Crystal	Space group	System	Functional	Remark	A_iso(⁶⁹Ga) [MHz]	Anisotropic part (A∥ − a_iso)/2 of the ⁶⁹Ga hyperfine interaction [MHz]
wurtzite GaN	P63mc	interstitial H next to interstitial N, charge +1, spin 1/2, about C1 symmetry, nucleus: Ga with 4 N at 1.90 to 1.94 Å, 1.92 Å from the atom with the most spin	PBEsol on HSE06 geometries	the isotropic part lacks core polarization	-49.7	-1.50